First-principles data

crystal & space group & method & result \\
\hline
CeRuSi3 & I4mm & r2SCAN meta-GGA & density 6.18 g cm⁻³; energy relative to competing phases -6 meV per atom; energy of cohesion 5.59 eV per atom; total density of states (TDOS) at EF 0.77 per eV per atom \\
Sr2TiTaO5S & P4mm & r2SCAN meta-GGA & density 5.92 g cm⁻³; energy of cohesion 6.40 eV per atom; total density of states (TDOS) at EF 0.16 per eV per atom \\
Pd3TlInSe2 & R-3m & r2SCAN meta-GGA & density 9.20 g cm⁻³; energy relative to competing phases 63 meV per atom; energy of cohesion 3.57 eV per atom; total density of states (TDOS) at EF 0.37 per eV per atom \\
BaAu2Si2 & I4/mmm & DFT (PBEsol) & density 9.47 g cm⁻³; total density of states (TDOS) at EF 0.38 per eV per atom \\